Computed values

With rVV10, we obtain for Pb5SnO6 [Pm, No. 6] a mean interlayer d-spacing of 5.000 Å.
Calculations on TiSnS4 [P2/m, No. 10] with PBE+D3(BJ) yield a mean interlayer d-spacing of 5.576 Å.
With PBE+D3(BJ), we obtain for BiSb3SeTe5 [Cm, No. 8] a mean interlayer d-spacing of 9.917 Å.
With r2SCAN+D3(BJ), we obtain for ordered W0.5Mo0.5SSe [Cm, No. 8] a mean interlayer d-spacing of 6.378 Å.
Calculations on Pt3S2Se4 [C2/m, No. 12] with PBE+D3(BJ) yield a mean interlayer d-spacing of 4.812 Å.
Calculations on TiSnS2Se2 [Cm, No. 8] with PBE+D3(BJ) yield a mean interlayer d-spacing of 5.861 Å.
With rVV10, we obtain for CuCrBr4 [P2/m] a mean interlayer d-spacing of 5.983 Å.
With PBE+D3(BJ), we obtain for TaPtAs2Br2 [Pm] a mean interlayer d-spacing of 6.939 Å.
Calculations on LiAuI4 [P21/c, No. 14] with PBE+D3(BJ) yield a mean interlayer d-spacing of 6.369 Å.
Calculations on ordered InTe0.5Se0.5 [Cm, No. 8] with PBE+D3(BJ) yield a mean interlayer d-spacing of 8.560 Å.
With PBE+D3(BJ), we obtain for ordered HfSe1.5S0.5 [Cm, No. 8] a mean interlayer d-spacing of 6.010 Å.
With PBE+D3(BJ), we obtain for CdGeI4 [Pm, No. 6] a mean interlayer d-spacing of 6.862 Å.